MgHgSe₂ [P4̄m2], point defect Li(Mg), at the allowed chemical potentials that minimize its formation energy by r2SCAN+rVV10 with HSE06 band edges → formation energy ΔEf with the Fermi level at the center of the bandgap 0.40 eV
CaGa2S4 [Fddd], interstitial H, in the growth that favours it most by r2SCAN with HSE06 band edges → formation energy ΔEf with the Fermi level at the center of the bandgap 1.81 eV
B-Ta₂O₅, point defect Fᵢ, at the allowed chemical potentials that minimize its formation energy by r2SCAN with HSE06 band edges → formation energy ΔEf with the Fermi level at the center of the bandgap 2.70 eV
Ca4P6O19 [P-1], interstitial H, in the growth that favours it most by r2SCAN with HSE06 band edges → formation energy ΔEf with the Fermi level at the center of the bandgap 1.32 eV
Zn₃BeTe₄ [P4̄3m], point defect N(Te), at the allowed chemical potentials that minimize its formation energy by r2SCAN+rVV10 with HSE06 band edges → formation energy ΔEf with the Fermi level at the center of the bandgap 2.61 eV
MgZn₂O₃ [Imm2], point defect Al(Zn), at the allowed chemical potentials that minimize its formation energy by r2SCAN with HSE06 band edges → formation energy ΔEf with the Fermi level at the center of the bandgap -0.92 eV
Mg₂SeS [R3̄m], point defect Yb(Mg), at the allowed chemical potentials that minimize its formation energy by r2SCAN with HSE06 band edges → formation energy ΔEf with the Fermi level at the center of the bandgap 0.45 eV
InN [F4̄3m], point defect Vac(N), reservoirs: phases into which the host would decompose by r2SCAN with HSE06 band edges → formation energy ΔEf with the Fermi level at the center of the bandgap 0.16 eV
Ag₃NbSe₂S₂ [Cmm2], point defect Nb(Ag), 2a position (0, 0, 0), optimal growth conditions for forming this defect by r2SCAN+rVV10 with HSE06 band edges → formation energy ΔEf with the Fermi level at the center of the bandgap 2.79 eV
Sc₃InS₆ [R3], point defect Mg(Sc), 3a position (0, 0, 0), optimal growth conditions for forming this defect by r2SCAN with HSE06 band edges (remark: further charges may be stable) → formation energy ΔEf with the Fermi level at the center of the bandgap 0.24 eV
LaAuO [P4/nmm], point defect Cl(O), at the allowed chemical potentials that minimize its formation energy by r2SCAN with HSE06 band edges (remark: The perfect crystal gains by a distortion that a defect or a carrier set off in another calculation, so it is probably unstable at 0 K, and these numbers are for the undistorted form) → formation energy ΔEf with the Fermi level at the center of the bandgap 1.66 eV
palmierite-type Ba₃V₂O₈, point defect Oᵢ, at the allowed chemical potentials that minimize its formation energy by r2SCAN with HSE06 band edges → formation energy ΔEf with the Fermi level at the center of the bandgap 1.93 eV